Computed values

With r²SCAN, we obtain for BaNb₂O₁₁P₂ [R3̄m] a bulk modulus of 86 GPa.
Calculations on the (11-21) surface of PrPdIn [P-62m] with r²SCAN yield a surface energy of 1.02 J/m2.
Calculations on Ta5Ge2As [I4/mcm] with r²SCAN yield a bulk modulus of 214 GPa.
Experiment gives PdTe2 (P-3m1) a formation enthalpy of -75.75 kJ/mol (298.15 K, solution calorimetry). Calculations on 1T-PdTe₂ with r²SCAN+rVV10 yield a formation energy of -0.35 eV/atom.
Calculations on TiLu₈Ge₃O₂₀ [P1] (no spin) with r²SCAN yield a computed least direct gap of 4.40 eV.
Calculations on InZnLiF₆ [P321] with r²SCAN+rVV10 yield a volume of 11.5 Å³/atom.
With r²SCAN, we obtain for Bi₂Ba₃Se₆ [C2/m] a net magnetic moment of 0.00 μB/atom.
With a hydrogen-like model (on r²SCAN+rVV10's band mass), we obtain for copper in an interstitial position (Cuᵢ) in AlIn₂Sb₃ [I4̄m2] (remark: a hydrogen-like estimate) a defect's donor level, below the conduction-band bottom of 0.00 eV and a defect's deepest level, from the nearer band edge of 0.00 eV.
Calculations on Zn₃Zr [P6₃/mmc] with r²SCAN yield a shear modulus of 43 GPa and a Young's modulus of 114 GPa.
Calculations on ZrAl₈Ca₃O₁₆ [Cm] with HSE yield a computed band gap of 1.57 eV.
Calculations on IrS₄ [P2₁/c] with r²SCAN+rVV10 yield a net magnetic moment of 0.00 μB/atom.
Calculations on La₁₁Au₁₂SiBi₁₆ [P1] with HSEsol yield a formation energy of -0.85 eV/atom.
Calculations on Ag₂MgSr [Pmma] with r²SCAN yield a density of 5.34 g/cm³, an energy above competing phases of 104 meV/atom, a cohesive energy of 2.46 eV/atom and a states at Fermi level of 0.42 per eV per atom.
Calculations on Mo₈Y₇LuF₄₈ [R3̄] with r²SCAN+U yield a density of 3.62 g/cm³ and an energy above competing phases of 52 meV/atom.
Calculations on a (120)-oriented Mo₅Ta₇ surface [Cmmm] with r²SCAN yield a surface energy of 3.01 J/m2.
Calculations on NiCo [R3̄m] with r²SCAN yield an elongation of the equilibrium shape of 1, a flatness of the equilibrium shape of 1, a mean surface energy of the equilibrium shape of 2.36 J/m², a formation energy of a 5 nm particle of 0.215 eV per atom and a sphericity of the equilibrium shape of 0.94.
Calculations on Mo₂SrO₄ [I4₁/amd] with r²SCAN+U yield a shear modulus of 18 GPa and a Young's modulus of 51 GPa.
Calculations on GaNi₃Nb₂ [P6₃/mmc] with r²SCAN yield a shear modulus of 94 GPa and a Young's modulus of 244 GPa.
Calculations on Sc3GeTe2 [Fddd] with r²SCAN+rVV10 yield a computed band gap of 0.00 eV.
Calculations on Cd₃Ba₄Li₂As₆ [Cmcm] with an optimally tuned hybrid (PBE-based) yield a tuned share of exact exchange at short range of 27.8 % and a spread of the Wannier function that it's tuned on of 4.06 Å².
Calculations on BiSr₂H [P4/nmm] with r²SCAN+rVV10 yield a formation energy of -1.01 eV/atom.
Calculations on ZnSO₄ [F4̄3m] with r²SCAN+rVV10 yield a net magnetic moment of 0.00 μB/atom.
Calculations on a (101)-oriented WScSi surface [Pnma] with r²SCAN yield an adsorption energy of O by r2SCAN of -3.31 eV.
Calculations on WFe₂O₆ [P4₂/mnm] with r²SCAN+U+rVV10 yield a largest atomic moment of 3.98 μB, a magnetisation of 0.00 T and a lead of parallel spins over the best other order of -100 meV per magnetic atom.